Crystal  Case  Method  Remark  Barrier for the same area of wall without the defect [eV]
Zn in place of Al at the 180° domain wall on (11-20) in wurtzite AlN  the armchair inversion boundary, charge -1, one defect per 107 Å² of wall, wall moving held flat  LDA on r²SCAN+rVV10 geometries  not checked against measurements  1.946